amorphous mixed oxide of indium, gallium and zinc in the atomic proportions 3:1:1, O atom (bonded to 3 In and 1 Ga; 3.56 Å from the defect) at an O vacancy (charge 0; the missing O was bonded to 4 In; nearest metals In at 1.8 Å, In at 2.1 Å, In at 2.4 Å, In at 2.6 Å and In at 3.8 Å); r²SCAN (remark: such values missed their lab check; a learned potential made the glass); quadrupole coupling C_Q of ¹⁷O 2.53 MHz; field-gradient asymmetry η 0.30
OsAl (space group Pm-3m), Ni migration by the vacancy mechanism, on Os's site, paired with a vacancy of Os; optB86b-vdW on r2SCAN geometries (remark: not checked against measurements); solute-vacancy binding energy (positive if they attract) 0.16 eV